{"formula": "MgPt2In", "sg": "I4/mmm, no. 139", "case": "neutral point defect Pt_{Mg}, 32-atom host supercell, chemical potentials taken from the elemental phases", "xc": "optB88-vdW", "remark": "doubtful: it includes the strain energy of another functional's geometry", "defect formation energy [eV]": 1.0}
{"formula": "CoPd5As", "sg": "P4/mmm, no. 123", "case": "neutral point defect Va_{Pd} (11-fold site), 28-atom host supercell, chemical potentials taken from the elemental phases", "xc": "GGA-PBEsol", "defect formation energy [eV]": 1.3}
{"formula": "MgAg6Bi", "sg": "P-6m2", "case": "neutral Bi-on-Ag antisite (site 2 of 2), 24-atom cell, from the pure elements", "xc": "GGA-PBEsol", "remark": "doubtful", "defect formation energy [eV]": 0.5}
{"formula": "LaPdGaN", "sg": "P4/nmm, no. 129", "case": "neutral point defect Va_{Ga}, 32-atom host supercell, chemical potentials taken from the elemental phases", "xc": "HSE", "remark": "doubtful: it includes the strain energy of another functional's geometry", "defect formation energy [eV]": 2.1}
{"formula": "Cs2PtCl2Br2", "sg": "Pmm2, no. 25", "case": "neutral point defect Va_{Cl}, 28-atom host supercell, chemical potentials taken from the elemental phases", "xc": "WC", "remark": "doubtful: it includes the strain energy of another functional's geometry", "defect formation energy [eV]": 3.2}
{"formula": "Fe3Pt4Ni5", "sg": "P-4m2, no. 115", "case": "neutral point defect Ni_{Fe} (next to 6 Ni and 6 Pt), 48-atom host supercell, chemical potentials taken from the elemental phases", "xc": "PET-OMat-S (machine-learned potential)", "defect formation energy [eV]": 0.4}
{"formula": "ordered Sr0.75Ca0.25O", "sg": "Pm-3m, no. 221", "case": "neutral point defect He_{i}, 32-atom host supercell, chemical potentials taken from the elemental phases", "xc": "OFR2", "remark": "doubtful: it includes the strain energy of another functional's geometry", "defect formation energy [eV]": 1.2}
{"formula": "Mg2ZnGa9", "sg": "P4/mmm", "case": "neutral H interstitial, 24-atom cell, from the pure elements", "xc": "r²SCAN", "defect formation energy [eV]": 0.7}
{"formula": "ordered Hf0.375Zr0.375Ti0.25N", "sg": "Cm, no. 8", "case": "neutral point defect Va_{N} (next to 2 Ti and 4 Zr), 48-atom host supercell, chemical potentials taken from the elemental phases", "xc": "rev-vdW-DF2", "remark": "doubtful: it includes the strain energy of another functional's geometry", "defect formation energy [eV]": 3.5}
{"formula": "Ba2TiSnO6", "sg": "Fm-3m, no. 225", "case": "neutral point defect Sn_{i}, 30-atom host supercell, chemical potentials taken from the elemental phases", "xc": "MACE-MPA-0 (machine-learned potential)", "defect formation energy [eV]": 8.3}
{"formula": "ordered Mg0.2Zn0.8S0.6Te0.4", "sg": "Cm, no. 8", "case": "neutral point defect Cu_{i}, 30-atom host supercell, chemical potentials taken from the elemental phases", "xc": "SCAN+rVV10", "remark": "doubtful: it includes the strain energy of another functional's geometry", "defect formation energy [eV]": 1.8}
{"formula": "Cu9Al4", "sg": "P-43m", "case": "neutral Cu vacancy (site 4 of 6), 52-atom cell, Al-rich", "xc": "HSE", "remark": "doubtful: it includes the strain energy of another functional's geometry", "defect formation energy [eV]": 0.5}